First-principles data

crystal  space group  functional  N(E) within ~0.4 eV of E_F [states/eV per atom]
YLa3O  Pm-3m  DFT (r2SCAN)  0.927